- CsNa2PS4 (I-42m): r2SCAN+rVV10 mean Bader charge (Cs) 0.79 e, mean Bader charge (Na) 0.86 e, mean Bader charge (P) 1.61 e, mean Bader charge (S) -1.03 e
- Ag$_{3}$Cl$_{3}$F (Cmcm, #63): r2SCAN+rVV10 spin polarisation of current -19 %
- Y$_{4}$InGa$_{3}$ (Pmm2, #25): DFT (r2SCAN) mean Bader basin volume (Y) 18.3 Å³, mean Bader basin volume (In) 34.5 Å³, mean Bader basin volume (Ga) 30.8 Å³
- Eu$_{2}$Cd$_{2}$As$_{3}$ (C2/m, #12): r2SCAN+rVV10 log moment slope with log volume 0.01, hydrostatic bulk modulus 54.5 GPa
- NaClF6 (C2/m): DFT (r2SCAN) volume 14.6 Å³/atom
- C$_{24}$H$_{16}$FeN$_{10}$Se$_{2}$ (P-1, #2): r2SCAN+rVV10 hole mass (at 3° from [011]) 3.0 m_e, hole mass (at 7° from the normal to the bc plane) 19 m_e, hole mass (at 10° from [01−1]) 40 m_e
- CrMnCuAu (I-4m2, #119): DFT (r2SCAN) reflectance (450 nm) 50 %, reflectance (550 nm) 50 %, reflectance (633 nm) 51 %, reflectance (650 nm) 51 %
- Sr$_{3}$Sn$_{4}$Bi (I4/mcm, #140): DFT (r2SCAN) bulk modulus 33 GPa
- CuGaTeS (I2$_{1}$2$_{1}$2$_{1}$, #24): DFT (r2SCAN) shear modulus 31.3 GPa, Young's modulus 81.2 GPa, Poisson ratio 0.30, density 5.35 g/cm³, hydrostatic bulk modulus 66.4 GPa, universal anisotropy index 0.76
- Y$_{4}$ScSe$_{5}$ (I4/m, #87): DFT (r2SCAN) shear modulus 37.4 GPa, Young's modulus 97.6 GPa, Poisson ratio 0.31, density 5.69 g/cm³, hydrostatic bulk modulus 84.4 GPa, universal anisotropy index 3.6
- Sr$_{2}$Rh$_{4}$ZnGe$_{3}$ (P-4m2, #115): DFT (r2SCAN) reflectance (450 nm) 53 %, reflectance (550 nm) 54 %, reflectance (633 nm) 57 %, reflectance (650 nm) 57 %
- Hf$_{3}$S (Cmcm, #63): DFT (r2SCAN) mean Bader basin volume (Hf) 18.6 Å³, mean Bader basin volume (S) 19.5 Å³